Computed values

With PET-OMAD-S (machine-learned potential), we obtain for Si substituting for Ga in InGa2N3 [I-4m2] (under +2% of biaxial strain in the (001) plane (on the ordered crystal's own axes), 1 in 10) an energy of substitution of -1.38 eV.

Calculations on MgSc2S4 [Fd-3m] with r2SCAN yield a CBM effective mass of 0.57 mₑ.